Compound, Case, Method, Remark, Change in zero-point energy on sublimation [kJ/mol]
sublimation Sn2(OiPr)2Cl2(s) → Sn2(OiPr)2Cl2(g), "molecular solid, space group: P21/c, formula units per primitive cell: 2", rev-vdW-DF2, this method missed its lab check on differences between like compounds, -3.4
solid HgI2, "molecular crystal, space group Cmc21, 2 formula units per primitive cell", rev-vdW-DF2, this method missed its lab check on differences between like compounds, -0.7
the sublimation Cu2(C10H17N2)2(s) → Cu2(C10H17N2)2(g) (C10H17N2 has SMILES CC1(C)CC2CC(C)(C)[N-]C2=N1), "molecular crystal, space group Pbca, 4 formula units per primitive cell", rev-vdW-DF2, this method missed its lab check on differences between like compounds, -1.0
Mo2(O2CCF3)4(s) → Mo2(O2CCF3)4(g), "molecular crystal in the P-1 structure, primitive cell of 1 formula unit", rev-vdW-DF2, this method missed its lab check on differences between like compounds, -3.0
solid Mn(CO)5Br, "molecular crystal, space group Pnma, 4 formula units per primitive cell", rev-vdW-DF2, this method missed its lab check on differences between like compounds, -2.8
sublimation 1/2 In2(C2H7N2)2(Me)4(s) → InC4H13N2(g) (C2H7N2 has SMILES CN(C)[NH-]), "molecular solid of P-1 symmetry, primitive cell containing 1 formula unit, packing assumed from the corresponding gallium compound", rev-vdW-DF2, "this method missed its lab check on differences between like compounds; the real compound may be bridged, and far less volatile", -7.6
solid Bi(OtBu)3, "crystalline molecular solid of P63 symmetry, 6 formula units per primitive unit cell", rev-vdW-DF2, this method missed its lab check on differences between like compounds, -4.1
process 1/2 Sn2F4 (solid) → SnF2 (gas), "molecules joined by long bonds, space group C2/c, 4 formula units per primitive cell", rev-vdW-DF2, this method missed its lab check on differences between like compounds, -1.7
the sublimation 1/2 Zr2(C8H13O3)2(OiPr)6(s) → ZrC17H34O6(g) (C8H13O3 has SMILES CC([O-])=CC(=O)OC(C)(C)C), "molecular crystal, space group P-1, 2 formula units per primitive cell", rev-vdW-DF2, this method missed its lab check on differences between like compounds, -5.6
solid C3H6F5NOSi (SMILES C[N+]1(C)O[Si-]1(F)(F)C(F)(F)F), "molecular crystal, space group Pnma, 4 formula units per primitive cell", rev-vdW-DF2, this method missed its lab check on differences between like compounds, -2.7
the sublimation Cu2(C10H21N2)2(s) → Cu2(C10H21N2)2(g) (C10H21N2 has SMILES CCC(C)N=C(C)[N-]C(C)CC), "molecular crystal, space group C2/c, 2 formula units per primitive cell, an ordered model of a disordered crystal", rev-vdW-DF2, "this method missed its lab check on differences between like compounds; the crystal's structure is less sure, from a coarse mesh", -0.5
solid Cu(acac)2, "molecular crystal, space group P21/c, 2 formula units per primitive cell", rev-vdW-DF2, this method missed its lab check on differences between like compounds, -3.6
Mn2(CO)10(s) → Mn2(CO)10(g), "molecular solid, space group: C2/c, formula units per primitive cell: 2", rev-vdW-DF2, this method missed its lab check on differences between like compounds, -3.9
the sublimation 1/2 Mo2Cl10(s) → MoCl5(g), "molecular crystal, space group P-1, 1 formula unit per primitive cell", rev-vdW-DF2, this method missed its lab check on differences between like compounds; the crystal has an imaginary mode; the crystal's electronic state is unsure, -2.3
sublimation Al2(C7H13N2)2(Me)4(s) → Al2(C7H13N2)2(Me)4(g) (C7H13N2 has SMILES CC(C)[N-]C1=NCCC1), "molecular solid, space group: P21/c, formula units per primitive cell: 2", rev-vdW-DF2, this method missed its lab check on differences between like compounds, -4.8
solid Ag(C10H10F7O2)(PEt3) (C10H10F7O2 has SMILES CC(C)(C)C(=O)C=C([O-])C(F)(F)C(F)(F)C(F)(F)F), "molecular crystal, space group Pbcn, 8 formula units per primitive cell", rev-vdW-DF2, this method missed its lab check on differences between like compounds, -2.4
GeBr4(s), "molecular solid, space group: P21/c, formula units per primitive cell: 4", rev-vdW-DF2, this method missed its lab check on differences between like compounds, -1.2
solid W(C8H10)(CO)3 (C8H10 has SMILES Cc1cccc(C)c1), "molecular crystal, space group P21/m, 2 formula units per primitive cell, hypothetical packing copied from the Cr analogue", rev-vdW-DF2, this method missed its lab check on differences between like compounds, -3.9